Computed values

With DFT-r2SCAN, we obtain for a neutral tin antisite on the ruthenium site (Sn_Ru) in Ru3Sn2S2 (space group R-3m, rhombohedral) (28-atom cell, from the pure elements) an E_form of 1.07 eV.
Calculations on a neutral vacancy on the tin sublattice (V_Sn) in Y2Cu2GeSn (space group P3m1, trigonal) (24-atom cell, from the pure elements) with DFT-r2SCAN yield an E_form of 3.13 eV.
With r²SCAN+D3(BJ), we obtain for a neutral niobium antisite on the iodine site (Nb_I) in NbVI6 (space group P-31m, trigonal) (24-atom cell, from the pure elements) an E_form of 4.08 eV.
With r²SCAN+SOC, we obtain for the neutral nitrogen interstitial (N_i) in Ta3W (space group P4/mmm, tetragonal) (32-atom cell, W-rich) (remark: doubtful: it includes the strain energy of another functional's geometry) an E_form of -2.22 eV.
With vdW-DF-cx, we obtain for a neutral vacancy on the gold sublattice (V_Au) (site 1 of 3) in Ba2Au4In3Sb (space group P-4m2, tetragonal) (30-atom cell, from the pure elements) (remark: doubtful: it includes the strain energy of another functional's geometry) an E_form of 0.76 eV.
Calculations on a neutral vacancy on the selenium sublattice (V_Se) (site 5 of 5) in TaSn4Se10 (space group P-3m1, trigonal) (45-atom cell, from the pure elements) with HSE06+D3(BJ) (remark: doubtful: it includes the strain energy of another functional's geometry) yield an E_form of 1.44 eV.
With DFT (LDA), we obtain for a neutral gallium interstitial (Ga_i) in Sr2IrCu3Ga4 (space group P-4m2, tetragonal) (30-atom cell, from the pure elements) (remark: doubtful: it includes the strain energy of another functional's geometry) an E_form of 0.58 eV.
Calculations on a neutral vacancy on the thallium sublattice (V_Tl) (site 2 of 2) in SrTl2SnCl6 (space group R3, rhombohedral) (30-atom cell, from the pure elements) with DFT-r2SCAN yield an E_form of 2.02 eV.